Computed values

Task: estimate the HSE06 result for oxygen interstitial close to the amorphous Al2O3/amorphous InGaZnO4 interface (3.0 Å inside amorphous InGaZnO4 from interface 2, coordinated by 1 In, 1 O and 1 Zn in the 0 charge state and by 1 Al, 2 In and 1 Zn in the -2 state) (remark: one site in one model; includes a wider rearrangement of the stack; not converged with the cell's size; its depth differs with its charge; this method missed its lab check).
Answer: effective Hubbard correlation energy U of the defect at charge -1 -0.74 eV